Relaxed structures from a DFT study of interstitial Al at the C core of the Lomer edge dislocation in SiC (F-43m)

They can include metastable forms and reference structures, such as a clean host or a free molecule. Learned potentials proposed many of the starting structures, and made any amorphous part.

The defect in the dipole's cell (AlC280Si280, net moment 1 μB), relaxed in r2SCAN:
561
Lattice="15.3561 -15.482 -1.5404 15.3562 15.482 1.5401 0 0 12.3218" pbc="T T T"
Si 15.34 -13.819 0.002
C 13.932 -12.656 0.001
C 16.986 -12.722 0
Si 15.755 -9.398 0
Si 18.837 -9.433 -0.001
Si 12.74 -9.331 0
Si 9.731 -9.223 0.001
C 14.276 -8.274 0
C 17.317 -8.302 -0.001
C 20.439 -8.338 -0.002
C 8.19 -8.212 0
C 11.27 -8.224 0
Si 6.657 -5.172 0
Si 9.727 -5.172 0
Si 12.729 -5.081 0
Si 15.722 -4.994 0
Si 18.816 -4.938 -0.005
Si 25.176 -4.901 0.009
Si 21.989 -4.847 -0.021
C 8.191 -4.185 0
C 5.191 -4.067 0
C 11.193 -4.067 0
C 14.152 -3.911 0
C 17.194 -3.858 -0.002
C 20.328 -3.763 -0.014
C 26.82 -3.81 0.004
C 23.635 -3.709 0.004
Si 7.043 -1.043 0
Si 9.335 -1.042 -0.001
Si 4.199 -0.676 0
Si 12.177 -0.675 -0.001
Si 1.164 -0.582 0
Si 15.202 -0.576 -0.001
Si 18.249 -0.499 0.002
Si 28.802 -0.522 -0.001
Si 25.686 -0.4 0.005
Si 21.218 -0.301 0.072
C 15.086 -14.907 1.54
Si 14.086 -11.569 1.541
Si 17.137 -11.628 1.541
C 18.769 -10.553 1.54
C 15.671 -10.491 1.54
C 12.676 -10.393 1.538
Si 8.191 -7.197 1.541
Si 11.271 -7.201 1.542
Si 14.285 -7.204 1.541
Si 17.327 -7.188 1.538
Si 20.442 -7.182 1.535
Si 23.553 -7.19 1.537
C 6.648 -6.189 1.541
C 9.735 -6.189 1.541
C 12.773 -6.13 1.541
C 15.782 -6.087 1.541
C 18.865 -6.065 1.536
C 21.999 -6.007 1.529
Si 8.191 -3.179 1.54
Si 5.26 -3.022 1.54
Si 11.121 -3.021 1.54
Si 14.027 -2.823 1.539
Si 17.071 -2.756 1.538
Si 20.219 -2.665 1.538
Si 26.878 -2.682 1.537
Si 23.566 -2.522 1.505
C 6.777 -2.052 1.54
C 9.603 -2.052 1.54
C 3.944 -1.76 1.54
C 12.435 -1.759 1.539
C 15.444 -1.666 1.538
C 18.524 -1.6 1.535
C 28.563 -1.614 1.537
C 21.7 -1.455 1.522
C 25.365 -1.484 1.532
Si 6.248 1.44 1.54
Si 10.128 1.44 1.54
Si 3.068 1.602 1.541
Si 13.303 1.606 1.541
Si 16.376 1.678 1.546
Si 27.679 1.752 1.546
Si 24.833 2.041 1.539
Si 22.232 2.056 1.547
C 8.187 2.416 1.54
C 4.792 2.661 1.54
C 11.581 2.662 1.54
C 14.737 2.767 1.541
C 20.688 3.032 1.538
C 26.384 3.015 1.531
C 23.538 3.273 1.517
Si 6.628 5.959 1.54
Si 9.754 5.955 1.54
Si 12.901 6.042 1.541
Si 15.977 6.087 1.542
Si 18.991 6.157 1.543
Si 22.004 6.262 1.541
C 8.194 7.125 1.539
C 11.307 7.132 1.541
C 14.421 7.177 1.541
C 17.458 7.211 1.541
C 20.466 7.261 1.541
Si 19.013 10.4 1.541
Si 12.956 10.514 1.546
Si 16.028 10.482 1.542
C 14.559 11.614 1.54
C 17.592 11.569 1.54
Si 19.36 1.801 1.574
C 17.77 2.857 1.553
Si 15.332 -13.821 3.08
C 13.927 -12.659 3.08
C 16.982 -12.723 3.08
Si 15.754 -9.398 3.08
Si 18.837 -9.432 3.079
Si 12.737 -9.336 3.08
Si 9.727 -9.234 3.08
C 14.273 -8.276 3.08
C 17.316 -8.302 3.079
C 20.438 -8.337 3.078
C 8.191 -8.216 3.08
C 11.266 -8.23 3.08
Si 6.655 -5.17 3.08
Si 9.727 -5.17 3.08
Si 12.732 -5.079 3.08
Si 15.726 -4.992 3.08
Si 18.813 -4.946 3.079
Si 21.966 -4.864 3.073
Si 25.13 -4.874 3.076
C 8.191 -4.184 3.08
C 5.186 -4.066 3.08
C 11.195 -4.066 3.08
C 14.157 -3.91 3.08
C 17.204 -3.859 3.079
C 20.327 -3.784 3.079
C 26.767 -3.793 3.08
C 23.545 -3.669 3.069
Si 7.042 -1.042 3.08
Si 9.338 -1.042 3.08
Si 4.191 -0.677 3.08
Si 12.189 -0.676 3.08
Si 1.145 -0.584 3.08
Si 15.232 -0.581 3.08
Si 18.327 -0.513 3.08
Si 28.757 -0.522 3.08
Si 21.516 -0.376 3.084
Si 25.561 -0.383 3.081
C 5.907 0.379 3.08
C 10.47 0.379 3.079
C 2.814 0.517 3.08
C 13.562 0.52 3.079
C 16.642 0.585 3.079
C 19.729 0.684 3.083
C 27.346 0.665 3.08
C 22.717 1.042 3.073
C 24.36 1.038 3.075
Si 8.188 3.588 3.08
Si 4.918 3.77 3.08
Si 11.459 3.769 3.08
Si 14.592 3.857 3.082
Si 17.632 3.931 3.089
Si 20.603 4.089 3.082
Si 26.48 4.075 3.078
Si 23.542 4.253 3.074
C 6.6 4.795 3.08
C 9.775 4.793 3.08
C 12.963 4.927 3.081
C 16.053 5.001 3.084
C 19.051 5.099 3.08
C 22.018 5.245 3.076
C 25.07 5.239 3.074
Si 11.311 8.276 3.085
Si 14.418 8.285 3.083
Si 17.453 8.278 3.082
Si 20.467 8.283 3.082
C 9.769 9.442 3.087
C 12.886 9.399 3.085
C 15.959 9.392 3.082
C 18.965 9.353 3.081
Si 14.667 12.717 3.079
Si 17.71 12.656 3.08
C 16.291 13.811 3.079
C 15.086 -14.907 4.62
Si 14.086 -11.569 4.619
Si 17.137 -11.627 4.619
C 18.769 -10.552 4.62
C 15.672 -10.491 4.62
C 12.676 -10.393 4.622
Si 8.191 -7.197 4.619
Si 11.271 -7.2 4.619
Si 14.286 -7.203 4.619
Si 17.325 -7.19 4.62
Si 20.438 -7.187 4.62
Si 23.545 -7.19 4.62
C 6.646 -6.188 4.62
C 9.735 -6.189 4.619
C 12.774 -6.129 4.619
C 15.782 -6.087 4.62
C 18.863 -6.07 4.62
C 21.99 -6.015 4.62
Si 8.19 -3.179 4.62
Si 5.258 -3.021 4.62
Si 11.123 -3.021 4.62
Si 14.033 -2.823 4.62
Si 17.083 -2.756 4.62
Si 20.238 -2.664 4.62
Si 26.85 -2.672 4.62
Si 23.544 -2.529 4.62
C 6.776 -2.052 4.62
C 9.604 -2.052 4.62
C 3.94 -1.76 4.62
C 12.44 -1.76 4.62
C 15.454 -1.668 4.62
C 18.545 -1.608 4.62
C 28.546 -1.615 4.62
C 21.757 -1.481 4.62
C 25.332 -1.487 4.62
Si 6.245 1.44 4.62
Si 10.133 1.439 4.62
Si 3.063 1.601 4.62
Si 13.312 1.603 4.62
Si 16.395 1.669 4.62
Si 27.666 1.747 4.62
Si 19.411 1.762 4.62
Si 22.244 2.066 4.62
Si 24.834 2.059 4.62
C 8.186 2.415 4.62
C 4.79 2.661 4.62
C 11.585 2.661 4.619
C 14.748 2.763 4.619
C 17.797 2.837 4.62
C 20.695 3.035 4.62
C 26.387 3.024 4.62
C 23.542 3.292 4.62
Si 6.627 5.96 4.62
Si 9.751 5.956 4.62
Si 12.9 6.043 4.622
Si 15.975 6.09 4.621
Si 18.995 6.155 4.62
Si 22.008 6.253 4.62
C 8.19 7.127 4.62
C 11.303 7.132 4.623
C 14.418 7.179 4.622
C 17.459 7.21 4.621
C 20.47 7.257 4.62
Si 19.006 10.403 4.62
Si 12.926 10.528 4.621
Si 16.013 10.487 4.62
C 14.533 11.619 4.62
C 17.58 11.571 4.62
Si 15.34 -13.818 6.158
C 13.932 -12.657 6.159
C 16.986 -12.721 6.16
Si 15.755 -9.398 6.16
Si 18.837 -9.432 6.161
Si 12.74 -9.331 6.159
Si 9.731 -9.223 6.158
C 14.276 -8.274 6.16
C 17.317 -8.302 6.161
C 20.438 -8.337 6.162
C 8.19 -8.212 6.16
C 11.27 -8.224 6.159
Si 6.655 -5.17 6.16
Si 9.727 -5.17 6.159
Si 12.732 -5.079 6.159
Si 15.726 -4.992 6.16
Si 18.813 -4.946 6.161
Si 21.966 -4.864 6.167
Si 25.13 -4.874 6.164
C 8.19 -4.184 6.16
C 5.186 -4.066 6.16
C 11.195 -4.066 6.16
C 14.157 -3.911 6.16
C 17.204 -3.859 6.161
C 20.326 -3.784 6.162
C 26.767 -3.793 6.16
C 23.545 -3.669 6.171
Si 7.042 -1.042 6.16
Si 9.338 -1.042 6.16
Si 4.191 -0.677 6.16
Si 12.189 -0.677 6.16
Si 1.145 -0.584 6.16
Si 15.232 -0.581 6.16
Si 18.327 -0.514 6.159
Si 28.757 -0.523 6.16
Si 21.516 -0.376 6.156
Si 25.561 -0.384 6.159
C 5.907 0.379 6.16
C 10.47 0.379 6.16
C 2.814 0.517 6.161
C 13.562 0.52 6.16
C 16.642 0.584 6.16
C 19.728 0.684 6.156
C 27.345 0.665 6.161
C 22.717 1.042 6.167
C 24.36 1.038 6.165
Si 8.187 3.588 6.16
Si 4.918 3.77 6.16
Si 11.458 3.768 6.159
Si 14.592 3.856 6.157
Si 17.632 3.93 6.151
Si 20.603 4.089 6.158
Si 26.48 4.075 6.162
Si 23.542 4.253 6.166
C 6.6 4.796 6.16
C 9.774 4.793 6.159
C 12.964 4.925 6.159
C 16.053 5 6.156
C 19.051 5.099 6.16
C 22.018 5.244 6.164
C 25.07 5.238 6.166
Si 11.299 8.286 6.16
Si 14.41 8.289 6.16
Si 17.449 8.28 6.159
Si 20.465 8.284 6.159
C 12.873 9.407 6.16
C 15.952 9.395 6.16
C 18.962 9.354 6.159
C 9.746 9.461 6.16
Si 14.653 12.719 6.16
Si 17.704 12.657 6.16
C 16.282 13.81 6.16
C 15.106 -14.902 7.699
Si 14.089 -11.568 7.699
Si 17.139 -11.627 7.7
C 18.77 -10.553 7.701
C 15.673 -10.491 7.701
C 12.68 -10.39 7.7
Si 8.191 -7.196 7.699
Si 11.273 -7.199 7.699
Si 14.286 -7.203 7.7
Si 17.327 -7.188 7.702
Si 20.442 -7.183 7.705
Si 23.553 -7.19 7.702
C 6.646 -6.189 7.7
C 9.735 -6.189 7.7
C 12.774 -6.129 7.7
C 15.782 -6.087 7.7
C 18.865 -6.065 7.704
C 21.998 -6.008 7.711
Si 8.19 -3.18 7.7
Si 5.26 -3.022 7.7
Si 11.121 -3.022 7.7
Si 14.027 -2.823 7.701
Si 17.071 -2.756 7.702
Si 20.219 -2.665 7.703
Si 26.878 -2.682 7.702
Si 23.567 -2.522 7.735
C 6.776 -2.053 7.7
C 9.603 -2.053 7.7
C 3.944 -1.76 7.701
C 12.435 -1.759 7.701
C 15.444 -1.666 7.702
C 18.524 -1.6 7.705
C 28.563 -1.614 7.703
C 21.7 -1.455 7.718
C 25.364 -1.485 7.708
Si 6.247 1.441 7.7
Si 10.128 1.44 7.699
Si 3.068 1.602 7.7
Si 13.303 1.605 7.698
Si 16.376 1.678 7.694
Si 19.361 1.8 7.666
Si 27.679 1.752 7.694
Si 24.833 2.042 7.701
Si 22.232 2.057 7.693
C 8.186 2.415 7.7
C 4.792 2.661 7.7
C 11.58 2.662 7.699
C 14.737 2.766 7.698
C 17.77 2.856 7.686
C 20.688 3.032 7.702
C 26.384 3.015 7.708
C 23.538 3.273 7.723
Si 6.627 5.96 7.701
Si 9.751 5.955 7.699
Si 12.899 6.042 7.697
Si 15.976 6.087 7.696
Si 18.99 6.158 7.696
Si 22.003 6.262 7.698
C 8.19 7.126 7.701
C 11.303 7.132 7.696
C 14.419 7.177 7.697
C 17.456 7.211 7.698
C 20.465 7.261 7.699
Si 19.006 10.402 7.7
Si 12.926 10.527 7.7
Si 16.013 10.487 7.7
C 14.533 11.618 7.7
C 17.58 11.57 7.7
Si 15.345 -13.817 9.241
C 13.936 -12.656 9.241
C 16.988 -12.721 9.241
Si 15.755 -9.398 9.241
Si 18.838 -9.433 9.241
Si 12.741 -9.331 9.241
Si 9.731 -9.221 9.24
C 14.276 -8.274 9.241
C 17.317 -8.302 9.241
C 20.439 -8.339 9.242
C 8.19 -8.212 9.24
C 11.27 -8.223 9.24
Si 6.657 -5.172 9.24
Si 9.727 -5.171 9.24
Si 12.73 -5.08 9.24
Si 15.722 -4.993 9.24
Si 18.816 -4.938 9.246
Si 25.176 -4.902 9.231
C 8.191 -4.185 9.24
C 5.191 -4.067 9.241
C 11.193 -4.067 9.24
C 14.152 -3.911 9.241
C 17.195 -3.858 9.242
C 26.82 -3.81 9.236
C 23.635 -3.71 9.236
Si 7.043 -1.043 9.24
Si 9.335 -1.043 9.24
Si 4.199 -0.676 9.241
Si 12.177 -0.675 9.24
Si 1.164 -0.582 9.24
Si 15.202 -0.576 9.24
Si 18.249 -0.499 9.238
Si 28.802 -0.522 9.241
Si 25.686 -0.4 9.235
Si 21.219 -0.301 9.168
C 5.911 0.38 9.241
C 10.463 0.381 9.24
C 2.823 0.519 9.241
C 13.545 0.524 9.239
C 16.602 0.597 9.239
C 27.383 0.671 9.239
C 19.611 0.755 9.196
Si 8.187 3.589 9.24
Si 4.919 3.77 9.241
Si 11.456 3.769 9.239
Si 14.586 3.859 9.238
Si 17.626 3.931 9.234
Si 20.591 4.1 9.232
Si 26.484 4.085 9.238
Si 23.543 4.279 9.238
C 6.601 4.795 9.241
C 9.774 4.793 9.24
C 12.96 4.928 9.238
C 16.049 5 9.238
C 19.042 5.104 9.238
C 25.076 5.25 9.24
C 22.01 5.252 9.24
Si 11.311 8.276 9.234
Si 14.417 8.283 9.237
Si 17.452 8.278 9.239
Si 20.465 8.284 9.239
C 9.769 9.441 9.233
C 12.886 9.398 9.234
C 15.958 9.392 9.238
C 18.964 9.353 9.239
Si 14.667 12.717 9.241
Si 17.71 12.656 9.241
C 16.291 13.811 9.241
Si 21.989 -4.847 9.261
C 20.328 -3.763 9.254
C 22.668 1.019 9.292
C 24.381 1 9.282
C 15.105 -14.902 10.782
Si 14.089 -11.568 10.783
Si 17.139 -11.627 10.782
C 18.77 -10.553 10.781
C 15.673 -10.491 10.781
C 12.68 -10.39 10.781
Si 8.191 -7.196 10.781
Si 11.273 -7.199 10.782
Si 14.286 -7.203 10.781
Si 17.327 -7.188 10.781
Si 20.442 -7.185 10.781
Si 23.558 -7.192 10.781
C 6.647 -6.189 10.781
C 9.735 -6.189 10.781
C 12.774 -6.129 10.781
C 15.782 -6.087 10.781
C 18.866 -6.067 10.781
C 22.002 -6.016 10.781
Si 8.191 -3.181 10.781
Si 5.267 -3.023 10.781
Si 11.115 -3.023 10.781
Si 14.008 -2.824 10.781
Si 17.021 -2.752 10.781
Si 27.045 -2.704 10.781
Si 20.129 -2.607 10.781
Si 24.004 -2.604 10.78
C 6.781 -2.053 10.781
C 9.6 -2.053 10.781
C 3.958 -1.759 10.781
C 12.422 -1.758 10.781
C 15.409 -1.662 10.781
C 18.433 -1.589 10.781
C 28.664 -1.614 10.781
C 25.67 -1.51 10.781
C 21.25 -1.169 10.781
Al 23.086 -0.467 10.78
Si 6.249 1.441 10.781
Si 10.125 1.441 10.781
Si 3.071 1.603 10.781
Si 13.296 1.607 10.78
Si 16.364 1.681 10.781
Si 19.353 1.798 10.781
Si 27.685 1.755 10.781
Si 22.219 2.14 10.781
Si 24.841 2.086 10.781
C 8.186 2.416 10.781
C 4.794 2.661 10.781
C 11.577 2.663 10.78
C 14.731 2.77 10.78
C 17.765 2.853 10.78
C 26.396 3.027 10.781
C 20.663 3.05 10.781
C 23.546 3.313 10.781
Si 6.628 5.959 10.781
Si 9.754 5.955 10.781
Si 12.9 6.042 10.779
Si 15.976 6.087 10.78
Si 18.99 6.157 10.78
Si 22.002 6.263 10.781
C 8.194 7.125 10.781
C 11.306 7.132 10.779
C 14.42 7.177 10.779
C 17.457 7.211 10.78
C 20.464 7.261 10.78
Si 19.012 10.4 10.78
Si 12.956 10.513 10.774
Si 16.028 10.482 10.779
C 14.559 11.614 10.78
C 17.592 11.569 10.781
C 5.911 0.38 12.322
C 10.463 0.381 12.321
C 2.823 0.519 12.322
C 13.545 0.524 12.321
C 16.602 0.598 12.322
C 27.384 0.671 12.324
C 22.668 1.019 12.269
C 24.381 0.999 12.279
Si 8.188 3.588 12.321
Si 4.919 3.77 12.322
Si 11.456 3.769 12.321
Si 14.587 3.859 12.322
Si 17.626 3.931 12.327
Si 20.591 4.1 12.329
Si 26.484 4.085 12.324
Si 23.543 4.279 12.324
C 6.601 4.795 12.322
C 9.775 4.793 12.321
C 12.961 4.928 12.321
C 16.05 5.001 12.322
C 19.042 5.104 12.323
C 25.076 5.25 12.322
C 22.011 5.252 12.322
Si 11.316 8.277 12.321
Si 14.421 8.283 12.321
Si 17.454 8.278 12.322
Si 20.466 8.284 12.322
C 9.774 9.444 12.321
C 12.891 9.399 12.321
C 15.962 9.392 12.321
C 18.966 9.353 12.321
Si 14.729 12.714 12.321
Si 17.733 12.655 12.321
C 16.328 13.813 12.321
C 19.611 0.756 12.365
